Computed values

## Ag3CaGe in #129
r²SCAN+rVV10 results
intraband plasma frequency for a-axis polarisation: 3.57 eV
intraband plasma frequency for b-axis polarisation: 3.57 eV
plasma frequency for light polarized along c: 5.22 eV
maximum plasma frequency over all directions: 5.22 eV

## Sn3InSc2 in #141
DFT (r2SCAN) results
formation enthalpy: -0.5 eV per atom

## MnMoN2 in Pbcm, (012) surface
DFT (r2SCAN) results
surface energy σ: 2.2 J/m2

## PdY2Sb2 in #186
r²SCAN+rVV10 results
energy width of the hyperbolic regime: 0.00 eV
metric chroma (C*): 4
color coordinate L*: 73.1
CIE a*: 1
CIELAB b*: 4
total solar absorptance of a smooth, flat surface: 53 %

## W2Sr3O9 in #15
r²SCANh results
computed direct gap Eg^dir: 4.17 eV
computed band gap with SOC: 4.10 eV
ρ: 7.15 g/cm³
decomposition energy ΔEd (compound minus competing phases): 17 meV atom⁻¹

## ZrSeS in #156
hybrid DFT (HSE06) results
computed electronic band gap: 1.2 eV
experiment: ZrSeS (P-3m1): band gap 1.46 eV (single crystal, n-type, approximate)

## FeCa2O3Cl in #129
r²SCAN, with HSE06's ε∞ results
frequency of the highest optical mode at the Γ point (LO–TO splitting included): 747 cm^-1

## Ni2Co2MgY in #44
r²SCAN, with independent particles results
k (film, λ = 193 nm): 2.11
thin-film refractive index (n) at λ = 193 nm: 0.93

## Rb2Te3O7 in #2
DFT (r2SCAN) results
average volume per atom: 19 Å³/atom

## NiSrSi3 in #107
anisotropic Eliashberg theory in r²SCAN results
anisotropic Migdal–Eliashberg critical temperature Tc (r²SCAN, SOC-corrected where applicable): 0.9 K

## Ir5Fe3 in #65
DFT (r2SCAN) results
average volume per atom: 14 Å³/atom

## Ti4C3N in R-3m
DFT-PBEsol results
electrical resistivity at 300 K: 13 μΩ·cm

## (10-11) palmierite-type Nb2Ba3O8 surface
DFT (r2SCAN) results
surface energy σ: 0.6 J/m2

## Co15Fe2La2 in #166
DFT (r2SCAN) results
shear modulus: 47 GPa
Young's modulus: 127 GPa

## BiScO4 in P2/c, (101) surface
DFT (r2SCAN) results
IP: 6.0 eV

## Rh2BaB2 in #139
DFT (r2SCAN) results
formation enthalpy: -0.6 eV per atom